Calculated properties

At the DFT (PBE) level, the (0001) facet of A-La2O3 (film thickness 6.0 Å) shows an electron affinity χ of 1.66 eV. Experimentally, La2O3 (P-3m1) has an electron affinity of 1.9 eV.
According to DFT (PBE), In5Al2As7 (Cm) has a unit-cell parameter a of 7.420 Å, a unit-cell edge length b of 4.284 Å and a length of lattice vector c of 24.63 Å.
At the SevenNet-0 (machine-learned potential) level, the v(Co)[0] defect in fluorite-type CoSi2 (#225) (Si-rich limit, 24-atom supercell) shows a formation energy E_f of 0.48 eV.
According to r²SCAN+SOC, the (001) facet of fcc Pd (film thickness 5.9 Å) has a work function Φ of 5.09 eV. In experiments on Pd (Fm-3m), the work function is 5 eV (photoelectric).
According to DFT (PBE), monoclinic Ga5N2PSb2 (#8) has a mean bond length at the Sb site for 4-fold coordination of 2.646 Å.
At the r2SCAN meta-GGA level, the (11-20) facet of WC-type NbN (film thickness 7.4 Å) shows a work function Φ of 4.13 eV. When NbN (phase not stated) is measured, the work function is 3.92 eV.
According to DFT (PBE), the (11-20) surface of InAlPSb (P3m1) (4.3 Å film) has a valence band maximum below the vacuum level of 5.27 eV.
According to HSE06@PBE, 3R-MoS2 (R3m) has a calculated E_gap of 1.23 eV.
According to DFT (PBEsol), NiPtAg6Cu8 (Pm) has an atomic volume of 13.6 Å³ per atom.
According to PET-MAD-S 1.6 (machine-learned potential), a neutral F interstitial in SnSi4Ge5 (I-4m2) (30-atom cell, from the pure elements) has a formation energy E_f of -1.98 eV.
According to r²SCAN+SOC, the v(Ru)[0] defect (8-fold site) in trigonal Cu2Ru4Ta3Ti3 (#164) (36-atom cell, chemical potentials of the pure elements) (remark: doubtful: it includes the strain energy of another functional's geometry) has a formation energy E_f of 2.56 eV.
At the r2SCAN meta-GGA level, the (100) facet of TlSe-type InTlS2 (film thickness 3.9 Å) shows a surface energy of 0.24 J m-2.
According to r2SCAN meta-GGA, the v(S)[0] defect in hexagonal MoNbS2Se2 (#187) (24-atom cell, chemical potentials of the pure elements) (remark: doubtful: it includes the strain energy of another functional's geometry) has a formation energy E_f of 2.42 eV.
According to rev-vdW-DF2, a sheet of rhombohedral GeBi2Te4 (#160) (layer number N = 1) (remark: doubtful) has an electron affinity χ of 5.03 eV.
At the DFT-LDA level, triclinic Te5Se4 (#1) (remark: doubtful) shows a calculated largest eigenvalue gap in the neighborhood of the Fermi level of 0.556 eV and a calculated gap between the highest occupied and lowest unoccupied levels of 0.556 eV.
At the DFT (PBEsol) level, the (11-20) surface of AgCuAl3 (P3m1) (6.3 Å film) shows a work function Φ of 4.56 eV.